First-principles data

Task: estimate the DFT-PBEsol result for half-Heusler TiPtGe (F-43m) (+2% uniaxial strain along [001]).
Answer: calculated band gap 0.8 eV

Task: estimate the WC result for Au₂Cu₃ (I4/mmm, #139).
Answer: calculated band gap 0.0 eV

Q: What does GW (G₀W₀@PBE) give for VCr (Pm3̄m, #221)?
A: The calculated band gap is 0.0 eV.

Q: What does HSE06+D3(BJ) give for HfSn₄S₆Se₄ (P3m1, #156) (biaxially strained by -1.5% in the (0001) plane)?
A: The calculated band gap is 0.8 eV.

Q: What does hybrid DFT (HSE06) give for GeSi₃ (Pmma, #51) (-1% uniaxial strain parallel to [100])?
A: The calculated band gap is 1.0 eV.

Task: estimate the LDA+U result for magnesium tellurite molybdate (P312, #149).
Answer: calculated band gap 1.5 eV

Q: What does hybrid DFT (HSE06) give for Ga₄PAsSb₂ (Amm2, #38)?
A: The calculated band gap is 0.7 eV.

Q: What does DD-PBE0 give for Cs₄Pt₂S₂TeSe (Cm, #8) (at 6 gigapascals)?
A: The calculated band gap is 2.1 eV.

Q: What does SCAN+rVV10 give for NiCuSb₂ (P3̄m1, #164) (biaxially strained by -1% in the (112̄0) plane)?
A: The calculated band gap is 0.0 eV.

Q: What does hybrid DFT (HSE06) give for CaGa2 (P63/mmc)?
A: The calculated band gap is 0.0 eV.

Q: What does SG4 give for CaBiAsO₆ (P312, #149) ((112̄0) in-plane biaxial strain of +1%, no out-of-plane cell relaxation)?
A: The calculated band gap is 1.7 eV.

Task: estimate the hybrid DFT (HSE06) result for In₅Al₃P₈ (Cm, #8).
Answer: calculated band gap 2.2 eV

Task: estimate the DFT (LDA) result for RbP₃ (I4/mcm, #140).
Answer: calculated band gap 0.8 eV

Task: estimate the hybrid DFT (HSE06) result for Nb₂MoZn (P4/mmm, #123).
Answer: calculated band gap 0.0 eV

Q: What does hybrid DFT (HSE06) give for MgZnSSe (P4̄m2, #115) ((001) in-plane biaxial strain of +3%, no out-of-plane cell relaxation)?
A: The calculated band gap is 3.0 eV.

Q: What does DFT (LDA) give for Hf2Ni (I4/mcm)?
A: The calculated band gap is 0.0 eV.
In the lab, it shows a band gap of 0 eV (C16, a metal, no gap).